BKS (force field) predicts that stishovite (SiO$_2$) (at p = 6 GPa) has a relative enthalpy ΔH vs. the I4/mmm polymorph of -523.3 meV/atom.
DFT (PBE) gives Nb2S5 (P2/m) (at 4 GPa) (remark: doubtful: it includes the strain energy of another functional's geometry) a relative enthalpy ΔH vs. the I4/mmm polymorph of -328.7 meV/atom.
DFT (PBEsol) predicts that SrO$_2$ (No. 65) (at p = 4 GPa) has a relative enthalpy ΔH vs. the I4/mmm polymorph of 122.9 meV/atom.